PBEsol on HSE06 geometries run on wurtzite AlN, B-vacancy pair (B_Al–V_Al), charge -1, spin 1, about C1 symmetry, nucleus: N with 3 Al at 1.87 Å, 3.49 Å from the atom with the most spin finished: ¹⁴N isotropic hyperfine coupling constant = 9.54 MHz, ¹⁴N anisotropic hyperfine constant b (A∥ = a + 2b) = 13.2 MHz, CQ(¹⁴N) = 3.60 MHz, atomic spin population (Voronoi partitioning) = 0.582 electrons
r2SCAN on HSE06 geometries run on hexagonal GaN, Ga-site Au (Au_Ga), charge +1, spin 3/2, about C3v symmetry, nucleus: N with 3 Ga at 1.95 to 1.96 Å and 1 Au at 2.12 Å, 2.12 Å from the atom with the most spin, mean of 4 alike (remark: in a test radical the isotropic part was over 25% off the all-electron value) finished: ¹⁴N isotropic hyperfine coupling constant = 12.5 MHz, ¹⁴N anisotropic hyperfine constant b (A∥ = a + 2b) = 5.38 MHz